A free-standing 2D crystal of TaSeS was studied in DFT (PBE), where its average nearest-neighbor distance equals 2.524 Å, its z$_{max}$ − z$_{min}$ of the atomic positions equals 3.232 Å, its lattice parameter along the a axis equals 3.407 Å and its avg. NN distance at the Ta site (6 neighbors) equals 2.547 Å. Within DFT (PBEsol), CdSe (cadmium selenide) (P6$_3$mc, hexagonal) (using the CdS cell parameters) is found to have an average nearest-neighbor distance of 2.527 Å and an avg. NN distance at the Se site (4 neighbors) of 2.527 Å. Within DFT (PBEsol), TiSiO$_4$ (titanium orthosilicate) (F$\bar{4}$3m, cubic) (using the GeSiO$_4$ cell parameters) is found to have an average nearest-neighbor distance of 1.610 Å and an avg. NN distance at the Ti site (4 neighbors) of 1.744 Å. YNbSe4 (P-6m2) (on the lattice of ScNbSe4) was studied in PBE+D3(BJ), where its average nearest-neighbor distance equals 2.697 Å and its avg. NN distance at the Y site (6 neighbors) equals 2.794 Å.